| formula | case | functional | remark | in-plane IR intensity per cell (x + y) [km/mol] |
|---|---|---|---|---|
| α-cristobalite SiO2(101) with 4.9 single silanols per nm² | band of the O-H stretch of OH bonded to Hf (one mode per cell) at the reacting site after the step Hf-O-H* + ZnEt2 → Hf-O-ZnEt* + C2H6 (earlier: HfCl4 binds at O-H and loses Cl as HCl, then H2O replaces the grafted group's Cl with OH, releasing HCl (three times)), 1.6 nm² cell | DFT (PBEsol) | not checked against measurements; another conformer than in r2SCAN+rVV10; the product may have lower forms; rough, from few k-points | 140 |